Calculations on the etch step (*O)2SiF2 + HF(g) + HF(g) → (*O)SiF3 + *OH + HF(g) (HF breaking the Si-O back bond, with a second HF as the proton's relay; once the site has reacted with 1 HF) on amorphous SiO2 with an areal fluorine density of 4.1 atoms/nm² (Si center, neighbors before reaction F (1.56 Å), F (1.57 Å), O (1.60 Å) and O (1.60 Å), scission of the 1.60 Å bond, 1.45 nm² cell) with HSE06-D3(BJ)//r²SCAN+rVV10 (remark: r2SCAN+rVV10 missed its lab check on barriers; a higher saddle may lie on the way; one patch of a glass that a learned potential made; one site of one small amorphous model; the surface is metastable, as it has a lower form) yield an E(TS) − E(adsorbed reactants) of 0.95 eV, a transition-state energy relative to the separated reactants of 0.21 eV and a ΔE‡_rev (adsorbed products → TS) of 1.17 eV.